Calculated properties

Q: What does PBEsol (partly with r²SCAN force constants) + T-matrix give for a substitutional Ta impurity at the Al site (TaAl) in α-alumina [R-3c] (charge +2) (remark: not checked against measurements; the defect's scattering is probably a little low; a charged defect's resonance can depend on the cell's size)?
A: The frequency of the lowest phonon-scattering resonance, sharp or broad, determined from scattering phase shifts is 3.4 THz.

Q: What does r²SCAN + T-matrix give for Ta at a substitutional site (TaSi) in diamond cubic silicon (neutral, 1 unpaired electron) (remark: not checked against measurements; leaves out scattering by the defect's spin or reorientation; rough, as its electronic state depends on the k-points; sensitive to a small gap between the defect's levels)?
A: The frequency of the lowest phonon-scattering resonance, sharp or broad, determined from scattering phase shifts is 1.9 THz.

Q: What does HSE06 (partly with r²SCAN force constants) + T-matrix give for a substitutional B impurity at the N site (BN) in wurtzite aluminum nitride (charge -2) (remark: not checked against measurements; the defect's scattering is probably a little low; a charged defect's resonance can depend on the cell's size; the change in the bonds probably reaches beyond the atoms calculated)?
A: The frequency of the lowest phonon-scattering resonance, sharp or broad, determined from scattering phase shifts is 4.0 THz.

Q: What does PBEsol (partly with r²SCAN force constants) + T-matrix give for a substitutional Ir impurity at the Ge site (IrGe) in zinc-blende GeSi [F-43m] (ordered model, neutral, 1 unpaired electron) (remark: not checked against measurements; leaves out scattering by the defect's spin or reorientation; from a small supercell, whose images affect the defect strongly; the real, disordered material conducts heat much less well)?
A: The frequency of the lowest phonon-scattering resonance, sharp or broad, determined from scattering phase shifts is 1.7 THz.

Task: estimate the HSE06 (partly with r²SCAN force constants) + T-matrix result for a substitutional Mn impurity at the Ga site (MnGa) in monoclinic gallium oxide (octahedral Ga site, charge +1, 3 unpaired electrons) (remark: not checked against measurements; the defect's scattering is probably a little low; a charged defect's resonance can depend on the cell's size; leaves out scattering by the defect's spin or reorientation).
Answer: frequency of the lowest phonon-scattering resonance, sharp or broad, determined from scattering phase shifts 7.7 THz

Q: What does HSE06 (partly with r²SCAN force constants) + T-matrix give for As on Mg's site in MgO [Fm-3m] (neutral, 1 unpaired electron) (remark: not checked against measurements; leaves out scattering by the defect's spin or reorientation)?
A: The frequency of the lowest phonon-scattering resonance, sharp or broad, determined from scattering phase shifts is 3.1 THz.

Task: estimate the r²SCAN + T-matrix result for interstitial Na in wurtzite GaN [P63mc] (charge +1) (remark: not checked against measurements; the defect's scattering is probably a little low; a charged defect's resonance can depend on the cell's size).
Answer: frequency of the lowest phonon-scattering resonance, sharp or broad, determined from scattering phase shifts 7.8 THz

Q: What does PBEsol (partly with r²SCAN force constants) + T-matrix give for a substitutional La impurity at the Sn site (LaSn) in rutile tin dioxide (charge -1) (remark: not checked against measurements; the defect's scattering is probably a little low; a charged defect's resonance can depend on the cell's size)?
A: The frequency of the lowest phonon-scattering resonance, sharp or broad, determined from scattering phase shifts is 1.1 THz.

Task: estimate the r²SCAN + T-matrix result for a substitutional Br impurity at the C site (BrC) in zinc-blende silicon carbide (charge +3) (remark: not checked against measurements; the defect's scattering is probably a little low; a charged defect's resonance can depend on the cell's size).
Answer: frequency of the lowest phonon-scattering resonance, sharp or broad, determined from scattering phase shifts 5.1 THz

Q: What does PBEsol (partly with r²SCAN force constants) + T-matrix give for a substitutional As impurity at the B site (AsB) in zinc-blende boron nitride (charge +1, 1 unpaired electron) (remark: not checked against measurements; the defect's scattering is probably a little low; a charged defect's resonance can depend on the cell's size; leaves out scattering by the defect's spin or reorientation; from a small supercell, whose images affect the defect strongly)?
A: The frequency of the lowest phonon-scattering resonance, sharp or broad, determined from scattering phase shifts is 7.5 THz.

Task: estimate the HSE06 (partly with r²SCAN force constants) + T-matrix result for a substitutional W impurity at the Ge site (WGe) in rutile germanium dioxide (charge +2) (remark: not checked against measurements; the defect's scattering is probably a little low; a charged defect's resonance can depend on the cell's size).
Answer: frequency of the lowest phonon-scattering resonance, sharp or broad, determined from scattering phase shifts 1.7 THz

Task: estimate the HSE06 (partly with r²SCAN force constants) + T-matrix result for H on O's site in ZnInGaO4 [R3m] (ordered model, (1 Ga + 3 Zn)-coordinated O site, charge +1) (remark: not checked against measurements; the defect's scattering is probably a little low; a charged defect's resonance can depend on the cell's size; the real, disordered material conducts heat much less well).
Answer: frequency of the lowest phonon-scattering resonance, sharp or broad, determined from scattering phase shifts 2.6 THz